* TiAl2 (C2/m): r²SCAN net magnetic moment μ 0.00 μB/atom
* Os3Ge4As3(211) (Im-3m): r²SCAN (remark: on (211), next to Os) r2SCAN energy of H2 fragments coadsorbed on neighboring sites -1.02 eV
* CaGe4 (P-3m1): r²SCAN atomic volume 23.5 Å³/atom
* PbCu16Zn8Si7Te16S16 (P2): r2SCANh theoretical band gap including spin-orbit coupling 0.83 eV, calculated density 5.25 g/cm^3, decomposition energy ΔEd (compound minus competing phases) 69 meV per atom
* Y2MgHfS6 (P2_1/c): r²SCAN hydrogenic donor binding energy 50.8 meV, donor Bohr radius 6.9 Å, effective static dielectric constant seen by a point charge 20.3
* Pa2Ni9P (R3m): r²SCAN atomic volume 13.0 Å³/atom
* WC-type HfS (P-6m2): r2SCAN+rVV10 calculated density 10.30 g/cm^3, decomposition energy ΔEd (compound minus competing phases) -175 meV per atom, cohesive energy 6.62 eV/atom, density of states at the Fermi level 0.06 per eV per atom
* Cu(NO3)2 (Fdd2): r2SCAN+U+rVV10 calculated density 2.49 g/cm^3, decomposition energy ΔEd (compound minus competing phases) 32 meV per atom
* FeNiPt (Cmmm), neutral Fe vacancy (VFe): r²SCAN change in net magnetic moment per vacancy -3 μ_B
* VO(AsO4) (P2_1/c): HSE06 theoretical min. direct gap 4.08 eV, theoretical band gap including spin-orbit coupling 4.05 eV
* LaMgBePN4 (P3_1): r²SCAN bulk modulus B 169 GPa
* BaPbO2 (P2_1/c): r²SCAN formation energy per atom -2.10 eV/atom
* PtGeSi (F-43m): r²SCAN G 14 GPa, E 42 GPa
* Ba2ThO4 (Pbam): r²SCAN atomic volume 19.3 Å³/atom
* GaAl3Te6 (P1), (10-2) surface: r2SCAN+rVV10 surface energy per unit area 0.49 J/m2
* Ti7V2PbSnC8 (P3m1): r²SCAN atomic volume 11.9 Å³/atom